DFT results

CF₂/Co(0001) adsorption system by RPBE//rev-vdW-DF2 (remark: the same calculation in rev-vdW-DF2 missed its lab check) -> formation energy referenced to gas-phase HF, CH₄ and H₂ 3.07 eV
amorphous Al2O3 with 7.2 OH per nm², F atom (in F5Mo; bonded to Mo; one of 4 alike) of reacted MoF6 (split into F5MoO (with O from the slab, with no bond to the surface) and F (on Al)), coverage 0.90 per nm² by r²SCAN ΔSCF on r²SCAN+rVV10 geometries (remark: its lab check passed, but had no case like this; one small patch, and a learned potential made the glass; the surface is metastable, as it has a lower form; includes a rearrangement of the slab; other products may be lower) -> BE(F 1s) relative to E_vac of the surface prior to adsorption (single-line experimental calibration) 690.53 eV
CrB-type YSi [Cmcm] by DFT-r2SCAN (remark: not checked against measurements) -> product of bulk resistivity and electron mean free path for current along a, with constant mean free path 58.8 ×10⁻¹⁶ Ω m², (ρ₀λ)_b, constant mean free path 33.3 ×10⁻¹⁶ Ω m², (ρ₀λ)_c, constant mean free path 8.20 ×10⁻¹⁶ Ω m², ρλ averaged over directions at constant λ 17.8 ×10⁻¹⁶ Ω m²
fluorinated wurtzite ZnO(10-10), with 11.9 F per nm², surface O atom (bonded to H and 2 Zn; 1.7 Å below the adsorbate-free surface's top heavy atom) beside reacted HCOOH (split into CHO2 (on Zn) and H (on O)), adsorbate coverage of 0.75 per nm² by r²SCAN on r²SCAN+rVV10 geometries (remark: the surface is metastable, as it has a lower form; other products may be lower) -> ground-state Bader charge of O -1.28 e, final-state partial charge on O from Bader analysis, including the charge of the core hole -0.84 e
W(110) (clean surface), bis(tert-butylimido)bis(dimethylamido)molybdenum adsorbed, 1.48 nm² periodic slab model by transition-state theory on optB88-vdW//r²SCAN+rVV10 (remark: not checked against measurements) -> Arrhenius activation energy Ea,des for desorption of the intact molecule, T = 250 °C 4.81 eV, log10(k_des/s⁻¹) for molecular desorption at 150 °C -32.8, log10(k_des/s⁻¹) for molecular desorption at 250 °C -21.8, log10(k_des/s⁻¹) for molecular desorption at 350 °C -14.4, log10(k_des/s⁻¹) for molecular desorption at 450 °C -9.1
gas-phase dissociation InMe2(NH2) → InMe(NH2) + CH3 by r²SCAN-D4//ωB97X-D3(BJ) (remark: not checked against measurements) -> bond dissociation energy D_0 2.44 eV
CHC* ⟶ C2* + H* at the Ni-terminated (100) facet of δ-phase Ni₂Si (lattice constants b < a < c) by rev-vdW-DF2 (remark: not checked against measurements) -> surface reaction energy ΔE, each adsorbate in its own cell 0.34 eV
beta-Ga2O3 [C2/m], Ag on Ga's site, in its lowest form at each charge by DFT-HSE06 (remark: not checked against measurements) -> relaxation volume at charge +1, Fermi level at the top of the valence band 4.6 Å³, relaxation volume ΔV_rel of the +1 charge state, Fermi energy at the conduction band edge 12.0 Å³